Simulation summary

the reaction SiH3Cl* → SiH3* + Cl* on Si-terminated Mo3Si(110) precovered with 8.9 Si per nm², 1.35 nm² cell by harmonic transition-state theory on RPBE//rev-vdW-DF2 -> log10 of the backward rate constant in site⁻¹ s⁻¹ at 300 °C and unit coverages -1.0, log10 of the reactive sticking coefficient at 300 °C -10.6
reaction Ni(iPr-dad)2* → Ni(iPr-dad)* + iPr-dad* on Ni/Si-terminated NiSi(111) precovered with 3.9 I per nm², 1.54 nm² cell, iPr-dad: 1,4-diisopropyl-1,4-diazabutadiene by harmonic transition-state theory on rev-vdW-DF2 (remark: this method missed its lab check on clean surfaces' barriers; a lower path may have been missed; any barrier to entering the layer is left out; may be too fast, as any rise to the separated fragments isn't counted) -> log10(reaction probability per collision from the gas) at 300 °C, site blocking by the layer ignored -4.5
the reaction Si2H6* → 2 SiH3* on Si-terminated C54-TiSi2(111) precovered with 5.9 I per nm², 1.36 nm² cell by harmonic transition-state theory on rev-vdW-DF2 (remark: this method missed its lab check on clean surfaces' barriers; the layer has a lower arrangement that the search missed; the saddle has no imaginary mode on a rigid slab; the surface itself rearranges; the layer rearranges into a higher form than its reference, and a lower one may exist) -> log10 k_fwd (s⁻¹) at 200 °C -3.2, log10 k_fwd (s⁻¹) at 300 °C -0.9, log10 k_fwd (s⁻¹) at 400 °C 0.6, log10(reaction probability per collision from the gas) at 300 °C, site blocking by the layer ignored -13.0
a-InGaO (In:Ga = 1:2), O atom (bonded to 3 Ga at 1.82 to 2.04 Å), defect-free, melt-quenched sample 3 by r²SCAN with semicore states (remark: such values missed their lab check; a learned potential made the glass) -> ¹⁷O NMR quadrupolar coupling parameter C_Q 5.25 MHz
Mo (Im3̄m, no. 229), substitutional-interstitial Cu-B pair (Cu on the Mo site), 108-site supercell, pair separation 3.51 Å, 2 common host neighbors, B coordinated by 6 Mo by RPBE on rescaled r²SCAN geometries (remark: not checked against measurements; the interaction reaches far, so further shells and periodic images may matter) -> E_bind (> 0 attractive, < 0 repulsive) 0.117 eV
O vacancy with one H inside, in amorphous InGeO (cation ratio In:Ge = 5:1), +1 charge state, H–In bond lengths 1.94 Å and 1.98 Å, shortest H···O distance 2.58 Å by r2SCAN (remark: a learned potential made the glass; this method's wavenumbers just missed their lab check) -> highest-frequency H vibrational mode (harmonic) 1321 cm⁻¹, Bader charge of H -0.44 e
ordered In₀.₂₅Al₀.₇₅As (P4̄3m, no. 215), Kᵢ, ordered phase of the alloy by r2SCAN -> Bader charge on K for defect charge state q = +1 0.60 e
the reaction CH3C(C)C(C)CH3* → CH3C(C)C(C)CH2* + H* on Al/Ru-terminated RuAl(110) by optB88-vdW//rev-vdW-DF2 (remark: not checked against measurements) -> ΔE_r (each adsorbed species calculated separately) 0.33 eV
zinc-blende AlAs (F4̄3m, no. 216), diffusion of the Ga(Al)-V(Al) complex, path: the lowest for long-range travel, charge -3 by PBEsol (remark: a rival form or path lies close; not checked against measurements) -> volume of migration, defined as +∂E_m/∂p 0.3 Å³, rate of change of the diffusion barrier with equibiaxial tensile strain in the (001) plane, lowest value over orientations -39 meV/%, dE_m/dε for in-plane biaxial strain, (001) plane (ε > 0 in tension, max. over orientations) 75 meV/%, minimum strain derivative of the migration barrier over orientations, uniaxial stress along [110] (tensile strain positive) -23 meV/%, (∂E_m/∂ε)_max over orientations, uniaxial stress along [110], tension positive 46 meV/%
layer of (100)-oriented o-Hf₀.₅Zr₀.₅O₂ with an amorphous SiO₂ underlayer, Zr atom (bonded to 2 H at 1.89 to 1.91 Å and 6 O at 2.06 to 2.42 Å; bonded to the added H; 1.5 Å into the orthorhombic Hf0.5Zr0.5O2 from the interface) at an O vacancy with added 2 H (charge 0; 0.9 Å into the orthorhombic Hf0.5Zr0.5O2 from the interface) in a stack by PBEsol ΔSCF on HSE06 geometries (remark: atoms' shifts narrowly missed their lab check; one small model of the interface; the alloy is an ordered stand-in) -> Zr 3d BE shift vs. the same atom without the defect -0.19 eV, contribution of initial-state effects to the zirconium 3d XPS shift compared with the same atom without the defect 0.10 eV, final-state relaxation contribution to the Zr 3d BE shift vs. the same atom with no defect -0.29 eV
dissociative step O₂* → 2 O* on the Ru(101̄5) slab precovered to 1.2 dmpd nm⁻², 1.69 nm² cell, dmpd: 2,4-dimethylpentadienyl by RPBE//rev-vdW-DF2 (remark: not checked against measurements; an adsorbed state may be short-lived; it may split as it lands) -> ΔE_r (each adsorbed species calculated separately) -3.40 eV
product complex of the gas-phase ligand exchange BBr3 + Al(N(CH3)2)3 → BBr2N(CH3)2 + Al(N(CH3)2)2Br, singlet state by PBE0-D3(BJ)//ωB97X-D3(BJ) (remark: not checked against measurements) -> ΔH(298 K) relative to separated reactants -311.7 kJ/mol
H₂O₂-induced oxidation in water of the In–As linkage in an In(OH)₂(H₂O)–AsH₂ cluster representing InAs, reactants plus 6 explicit H2O, etchant conc. 1 M, multistep oxidative route by LC-ωPBE-D3(BJ)/SMD//B3LYP-D4 (remark: this method missed its lab check; the metal has fewer neighbors than in many solids, so may react far more easily than its film; the metal may hold too few waters; ωB97M-V's barriers on metals are below measured ones) -> activation free energy at 25 °C (largest rise from the reactants or any earlier minimum) 153.9 kJ/mol, log10(k_Eyring/s⁻¹) per bond at 25 °C with 1 mol/L etchant -14.2
ordered Mg₀.₁₂₅Zn₀.₈₇₅Se (F4̄3m, no. 216), Pb(Mg), ordered alloy, chemical potentials referenced to the elemental phases by HSE06 (remark: not checked against measurements) -> defect formation enthalpy with the Fermi energy at midgap 3.22 eV, q minimizing the formation energy E_f(q) at E_F = E_g/2 above the VBM 0.00 e, formation energy at the VBM for charge state +2 1.43 eV, formation energy at the VBM for charge state +1 2.06 eV, formation energy at the VBM for charge state 0 3.22 eV
pristine (001) facet of m-HfO₂, Si atom (bonded to 2 N and 2 C) of intact adsorbed SiMe2(NMe2)2, surface coverage 0.95 nm⁻² by r²SCAN ΔSCF on r²SCAN+rVV10 geometries (remark: not checked against measurements; the surface is metastable, as it has a lower form; a bond of the surface opens) -> Si 2p3/2 CLS w.r.t. Si coordinated to 2 N and 2 C in the free Me2Si(NMe2)2 molecule 0.84 eV, initial-state part of the Si 2p3/2 shift (relative to Si bonded to 2 N and 2 C in gaseous SiMe2(NMe2)2) 1.79 eV, final-state (screening) part of the Si 2p3/2 shift (relative to Si bonded to 2 N and 2 C in gaseous SiMe2(NMe2)2) -0.95 eV
gaseous SiCl3(OAc), name: (acetato)trichlorosilane by binary-encounter-Bethe (BEB) theory on G0W0 levels//ωB97X-D3(BJ) (remark: not checked against measurements) -> Maxwellian EII rate coefficient at kT_e = 2 eV 2.2e-16 m³/s, Maxwellian EII rate coefficient at kT_e = 3 eV 2.5e-15 m³/s, Maxwellian EII rate coefficient at kT_e = 5 eV 2e-14 m³/s, Maxwellian EII rate coefficient at kT_e = 10 eV 1.2e-13 m³/s
gaseous ScCp2(SiH3)⁺, doublet, rearranged, cation of: bis(cyclopentadienyl)(silyl)scandium by ωB97X-D3(BJ) -> minimum internuclear distance r_min(Sc–C) 2.397 Å, Sc–Si distance 2.815 Å
interfacial Ag at coincident Mo(110)/Ti(0001), areal solute density 1/1.05 nm⁻², commensurate 15:14 surface cells, θ = 0.4°, ε(Ti) = 1.4%, -0.6% by r2SCAN (remark: not checked against measurements; an idealized interface, with no sites tried inside the Ti; the partner has distorted; a lower, rearranged form isn't counted; the host has moments that may be an artifact) -> FS segregation energy on the Ti side of the fracture (reference: substitutional solute in bulk Mo, negative = bound) -2.00 eV
short-circuited TiN(111)/ZrO₂(100)/TiN(111) heterostructure with N-terminated TiN and with ZrO₂ in the tetragonal P42/nmc phase, 8 cation planes, same lattice as the polar phase, pseudocubic indices, fourfold axis parallel to the film plane along the polar phase's long axis, rock-salt TiN electrodes strained onto the film, abrupt monodomain by RPBE on r²SCAN+rVV10 geometries (remark: the same calculation in HSE06 missed its lab check; an electrode reconstructed) -> interfacial E_C − E_F (top and bottom average) 1.60 eV, p-type SBH (average of both contacts) 2.54 eV
α-cristobalite SiO2(101) with 4.9 single silanols per nm², reaction O-H* + TiCp(OMe)3 → O-Ti(C5H5)(OMe)2* + MeOH (first ligand exchange), 1.63 nm² cell by r²SCAN+rVV10 -> new Ti-O bond length in the product 1.85 Å
Al₂Au (Fm3̄m, no. 225), Ge(Au), chemical-potential range limited by precipitation of the pure elements or by vacancies forming spontaneously, without other compounds as competing phases by r2SCAN (remark: not checked against measurements) -> solution energy of Ge under Au-rich conditions, relative to bulk Ge 1.33 eV, solution energy of Ge under Al-rich conditions, relative to bulk Ge -0.12 eV
HfSiO4 (I41/amd), F on O's site next to P on Si's site, charge -4, C1 symmetry, local vibrational mode: the 2nd highest of 3, mostly of atoms other than the defect's P and F, in a phonon gap by RPBE at r²SCAN's lattice (remark: its lab check passed, but had no case like this; may lie within the host's longitudinal optical band) -> wave number within the harmonic approximation 695 cm⁻¹
amorphous multicomponent oxide with In, Ga and Zn cations in a mole ratio of 2:3:1, O atom (bonded to 1 In, 2 Ga and 1 Zn; 3.13 Å from the defect) at an O vacancy holding one H (charge +1; as H on metal; the missing O was bonded to 1 In and 2 Ga; nearest metals Ga at 1.6 Å, In at 2.5 Å, Ga at 2.8 Å, Ga at 2.8 Å and In at 3.2 Å) by HSE06 on r²SCAN geometries (remark: such values missed their lab check; a learned potential made the glass; includes a lasting rearrangement of the glass) -> ¹⁷O NMR quadrupolar coupling parameter C_Q 3.03 MHz
3.7 O/nm² adsorbed on the initially bare 4H-SiC (112̄0) surface, reaction 1/2 O2(g) → O(surface), 1.07 nm² supercell by r²SCAN+rVV10 (remark: this method missed its lab check on metals; a lower structure may exist; a rebuilt layer, which a real surface needn't reach) -> mean energy change of the reaction on going from zero to this coverage -4.09 eV, mean reaction energy between 0.9 nm⁻² and this coverage -4.50 eV